the gas-phase dissociation HfBr4 → HfBr3 + Br; PBE0-D3(BJ)//ωB97X-D3(BJ) (remark: not checked against measurements); bond dissociation energy (BDE) at 0 K 4.51 eV
the gas-phase dissociation WOCl3 → WCl3 + O; B2GP-PLYP-D3(BJ)//ωB97X-D3(BJ) (remark: not checked against measurements); bond dissociation energy (BDE) at 0 K 7.27 eV
gas-phase dissociation GaMe2(dmp) → GaMe2 + dmp, dmp: 3-dimethylaminopropyl; ωB97M-V//ωB97X-D3(BJ) (remark: not checked against measurements); bond dissociation energy (BDE) at 0 K 3.84 eV
gas-phase dissociation GeMe2(CF3) → GeMe(CF3) + CH3; ωB97M-V//ωB97X-D3(BJ) (remark: not checked against measurements); bond dissociation energy (BDE) at 0 K 2.00 eV